Calculations on Sr2Ca2Au3 [R-3m] with r²SCAN yield a volume-normalized absorption cross section of a small nanosphere in water (400–700 nm) of 46 μm²/μm³ and a volume-normalized absorption cross section of a small nanosphere in water (700–1350 nm) of 5.5 μm²/μm³.

Calculations on InTe2 [C2/m] with r2SCAN+rVV10 yield a volume-normalized absorption cross section of a small nanosphere in water (400–700 nm) of 11 μm²/μm³ and a volume-normalized absorption cross section of a small nanosphere in water (700–1350 nm) of 3.0 μm²/μm³.

With r²SCAN, we obtain for Ti4CBi2N [P-3m1] a volume-normalized absorption cross section of a small nanosphere in water (400–700 nm) of 17 μm²/μm³ and a volume-normalized absorption cross section of a small nanosphere in water (700–1350 nm) of 5.0 μm²/μm³.

With r²SCAN, we obtain for HfNiZn [P-62m] a volume-normalized absorption cross section of a small nanosphere in water (400–700 nm) of 12 μm²/μm³ and a volume-normalized absorption cross section of a small nanosphere in water (700–1350 nm) of 6.5 μm²/μm³.

Calculations on La3YRh8 [R3m] with r²SCAN yield a volume-normalized absorption cross section of a small nanosphere in water (400–700 nm) of 13 μm²/μm³ and a volume-normalized absorption cross section of a small nanosphere in water (700–1350 nm) of 3.1 μm²/μm³.

With r2SCAN+rVV10, we obtain for Ba3Sb2F [Cmcm] a volume-normalized absorption cross section of a small nanosphere in water (400–700 nm) of 10 μm²/μm³ and a volume-normalized absorption cross section of a small nanosphere in water (700–1350 nm) of 8.3 μm²/μm³.

Calculations on Rh4Cu5 [I4/mmm] with r²SCAN yield a volume-normalized absorption cross section of a small nanosphere in water (400–700 nm) of 13 μm²/μm³ and a volume-normalized absorption cross section of a small nanosphere in water (700–1350 nm) of 3.0 μm²/μm³.

With r2SCAN+rVV10, we obtain for La4BiSeS2 [P2/m] a volume-normalized absorption cross section of a small nanosphere in water (400–700 nm) of 16 μm²/μm³ and a volume-normalized absorption cross section of a small nanosphere in water (700–1350 nm) of 18 μm²/μm³.

Calculations on SrTeSe2 [Pm] with r2SCAN+rVV10 yield a volume-normalized absorption cross section of a small nanosphere in water (400–700 nm) of 25 μm²/μm³ and a volume-normalized absorption cross section of a small nanosphere in water (700–1350 nm) of 7.0 μm²/μm³.

With r²SCAN, we obtain for PtAu2Al6 [Immm] a volume-normalized absorption cross section of a small nanosphere in water (400–700 nm) of 34 μm²/μm³ and a volume-normalized absorption cross section of a small nanosphere in water (700–1350 nm) of 1.4 μm²/μm³.

With r²SCAN, we obtain for WCr2Ga [P4/mmm] a volume-normalized absorption cross section of a small nanosphere in water (400–700 nm) of 7.8 μm²/μm³ and a volume-normalized absorption cross section of a small nanosphere in water (700–1350 nm) of 2.9 μm²/μm³.

With r²SCAN, we obtain for MnCuAu2 [Fm-3m] a volume-normalized absorption cross section of a small nanosphere in water (400–700 nm) of 19 μm²/μm³ and a volume-normalized absorption cross section of a small nanosphere in water (700–1350 nm) of 3.5 μm²/μm³.

With r2SCAN+rVV10, we obtain for Li2PdBr5 [Cmcm] a volume-normalized absorption cross section of a small nanosphere in water (400–700 nm) of 25 μm²/μm³ and a volume-normalized absorption cross section of a small nanosphere in water (700–1350 nm) of 15 μm²/μm³.

With r²SCAN, we obtain for La3Y2Au3 [Immm] a volume-normalized absorption cross section of a small nanosphere in water (400–700 nm) of 25 μm²/μm³ and a volume-normalized absorption cross section of a small nanosphere in water (700–1350 nm) of 6.0 μm²/μm³.

With r²SCAN, we obtain for Zr3NbAl2C2 [P3m1] a volume-normalized absorption cross section of a small nanosphere in water (400–700 nm) of 14 μm²/μm³ and a volume-normalized absorption cross section of a small nanosphere in water (700–1350 nm) of 6.0 μm²/μm³.

With r²SCAN, we obtain for Hf3NiC [Cmcm] a volume-normalized absorption cross section of a small nanosphere in water (400–700 nm) of 20 μm²/μm³ and a volume-normalized absorption cross section of a small nanosphere in water (700–1350 nm) of 4.5 μm²/μm³.

Calculations on Sr2Au15In2 [R-3m] with r²SCAN yield a volume-normalized absorption cross section of a small nanosphere in water (400–700 nm) of 25 μm²/μm³ and a volume-normalized absorption cross section of a small nanosphere in water (700–1350 nm) of 3.6 μm²/μm³.

With r²SCAN, we obtain for Ni2CuAuN [P4/mmm] a volume-normalized absorption cross section of a small nanosphere in water (400–700 nm) of 16 μm²/μm³ and a volume-normalized absorption cross section of a small nanosphere in water (700–1350 nm) of 7.1 μm²/μm³.

With r²SCAN, we obtain for Ti3Cu [P4/mmm] a volume-normalized absorption cross section of a small nanosphere in water (400–700 nm) of 16 μm²/μm³ and a volume-normalized absorption cross section of a small nanosphere in water (700–1350 nm) of 3.6 μm²/μm³.

Calculations on Zr4BiSb [I4mm] with r²SCAN yield a volume-normalized absorption cross section of a small nanosphere in water (400–700 nm) of 17 μm²/μm³ and a volume-normalized absorption cross section of a small nanosphere in water (700–1350 nm) of 5.4 μm²/μm³.

Calculations on Zr2Si2SeS [P4mm] with r²SCAN yield a volume-normalized absorption cross section of a small nanosphere in water (400–700 nm) of 11 μm²/μm³ and a volume-normalized absorption cross section of a small nanosphere in water (700–1350 nm) of 6.4 μm²/μm³.

Calculations on Ag2ZnSn [P4/mmm] with r²SCAN yield a volume-normalized absorption cross section of a small nanosphere in water (400–700 nm) of 9.1 μm²/μm³ and a volume-normalized absorption cross section of a small nanosphere in water (700–1350 nm) of 2.0 μm²/μm³.

Calculations on Hf3Mn2Ni [P4/mmm] with r²SCAN yield a volume-normalized absorption cross section of a small nanosphere in water (400–700 nm) of 11 μm²/μm³ and a volume-normalized absorption cross section of a small nanosphere in water (700–1350 nm) of 4.7 μm²/μm³.

With r²SCAN, we obtain for Mg6Rh5Bi [Immm] a volume-normalized absorption cross section of a small nanosphere in water (400–700 nm) of 24 μm²/μm³ and a volume-normalized absorption cross section of a small nanosphere in water (700–1350 nm) of 4.1 μm²/μm³.